Formula; Symmetry; Case; Functional; Remark; Energy of formation [eV]
barium hexafluoroplumbate; #166; neutral native Pb interstitial, under +1.6% of biaxial strain in the (0001) plane, 24-atom cell, from the pure elements; RPBE; doubtful: it includes the strain energy of another functional's geometry; -1.04
LuNi2Si2; I4/mmm; neutral Lu-on-Ni antisite, under -1% of biaxial strain in the (001) plane, 25-atom cell, from the pure elements; WC; doubtful: it includes the strain energy of another functional's geometry; 2.76
ordered Sc₀.₂₅In₀.₅Al₀.₂₅N; #65; neutral N vacancy (next to 1 Al, 4 In and 1 Sc), 32-atom cell, from the pure elements; MACE-MPA-0 (machine-learned potential); -; 1.68
ordered Ge₀.₅Si₀.₅O₂; #65; neutral O vacancy (next to 1 Ge and 2 Si), under -1.5% of biaxial strain in the (001) plane ({001} on the underlying tetragonal axes), 24-atom cell, from the pure elements; DFT (PBEsol); -; 4.69
SnSi₂Ge₃; #8; neutral Si vacancy (site 1 of 3), 36-atom cell, from the pure elements; PET-OMat-S (machine-learned potential); -; 1.73
W4Se7Te; Pm; neutral Te-on-Se antisite (site 7 of 7), 24-atom cell, from the pure elements; rSCAN; doubtful: it includes the strain energy of another functional's geometry; 1.07
fluorite-type niobium dihydride; #225; neutral H vacancy, 24-atom cell, Nb-rich; r2SCAN meta-GGA; doubtful: it includes the strain energy of another functional's geometry; -0.07
NbWS₂Se₂; #187; neutral W vacancy, 24-atom cell, from the pure elements; r2SCAN meta-GGA; doubtful: it includes the strain energy of another functional's geometry; 6.09